[r²SCAN] LaCoGe3 [I4mm], (100) surface (remark: on (100), next to Co): dissociation barrier of adsorbed H₂ (r2SCAN) = 0.03 eV, transition-state (TS) energy for H₂ splitting at the r2SCAN level = -0.63 eV
[HSE] tetragonal Be2 Mg1 Te4 Zn1 [I4̄]: theoretical VBM–CBM gap = 2.86 eV
[r²SCAN+rVV10] tetragonal Bi2 Mg5 Te2 [I4̄2d], temperature: 1000, phases: crystal: AIMD crystal volume at 1000 K = 32.95 A^3/atom
[rev-vdW-DF2] orthorhombic Bi2 S2 Te1 [Pnma]: theoretical VBM–CBM gap = 0.54 eV
[r²SCAN+rVV10] trigonal chromium diselenide [P3̄m1]: magnetization M = 0.77 μB/atom
[r²SCAN+rVV10] tetragonal Ir2 Nb1(0 0 1) surface [P4/mcc]: WF = 4.79 eV
[PBE0] Li3BaCaPN4 [P21]: atomic volume = 13.1 A^3/atom
[r²SCAN+rVV10] monoclinic Fe1 Li1 O6 Y2 [P2₁/c]: ΔHf = -2.85 eV/atom
[r²SCAN] tetragonal Ag1 Ge1 In1 S4 [I4̄]: elastic shear modulus = 14 GPa, E-modulus = 37 GPa
[r²SCAN] tetragonal Ba3 O4 Zn1(1 1 1) surface [P4/mmm]: surface energy γ = 0.65 J/m²
[r²SCAN] YHf2WRe5 [C2221], (100) surface: surface energy γ = 2.69 J/m²
[r²SCAN+rVV10] ZnBeSe2 [Pmn21]: magnetization M = 0.00 μB/atom
[r²SCAN+rVV10] triclinic Cu1 O8 V3 [P1̄]: elastic shear modulus = 41 GPa, E-modulus = 100 GPa
[r²SCAN+U] La2NiO3F2 [Cccm]: atomic volume = 13.3 A^3/atom
[r²SCAN] tetragonal Ag20 Bi3 F32 Ru1 [I4̄]: density ρ = 7.50 g/cm3, atomisation energy per atom = 3.27 eV/atom
[r²SCAN] hexagonal Ag3 Be1 Ga1 O6 Sn1 [P6̄c2], no spin: atomic volume = 11.9 A^3/atom
[r²SCAN+rVV10] rhombohedral K1 La1 Se2 [R3̄m]: atomic volume = 31.8 A^3/atom
[r²SCAN+rVV10] Ge15P8Te3Se [Pm-3n]: elastic shear modulus = 56 GPa, E-modulus = 138 GPa
[r²SCAN] trigonal C2 Ta3(011̄7) surface [P3̄m1]: surface energy γ = 2.32 J/m²
[r²SCAN] orthorhombic Ir1 Nb1 Si2 [Pbam]: ΔHf = -0.67 eV/atom
[r²SCAN+U] tetragonal calcium ferrate(VI) [I4₁/amd]: theoretical VBM–CBM gap = 1.67 eV
[r²SCAN] monoclinic Al1 Au1 Se2 [C2]: atomic volume = 24.1 A^3/atom
[r²SCAN+U] monoclinic Cu1 Li1 O2 [P2₁/c]: ΔHf = -1.24 eV/atom
[r²SCAN] NdZrSb [I4/mmm]: ΔHf = -0.95 eV/atom
[r²SCAN] tetragonal Ag1 Ba4 Ge1 Hg1 Sb1(3 1 2) surface [P4/mmm]: surface energy γ = 0.51 J/m²
[r²SCAN+rVV10] Ba4Bi5As2 [P2/m], (102) surface: WF = 3.69 eV
[r²SCAN] tetragonal lanthanum copper oxytelluride(1 0 3) surface [P4/nmm]: surface energy γ = 0.65 J/m²
[r²SCAN] triclinic B8 Cr3 Ni1 O24 Ru4 [P1̄], neutral O vacancy (VO): vacancy-induced change in total magnetic moment = 2 μB
[RPBE] cubic Cu3 Gd1 Mn4 O12(1 1 0) surface [Im3̄], slab: large: ΔE_H (RPBE) = -1.30 eV, ΔE_Cl (RPBE) = -0.26 eV, RPBE adsorption energy of H relative to that of Cl = -1.04 eV
[r²SCAN] Na4CaPd15 [P4/mmm]: elastic shear modulus = 37 GPa, E-modulus = 100 GPa
[r²SCAN] LiBaN [P42/mmc], (101) surface: WF = 2.28 eV
[r²SCAN] orthorhombic B1 Nb12 Si11 [Amm2]: magnetization M = 0.00 μB/atom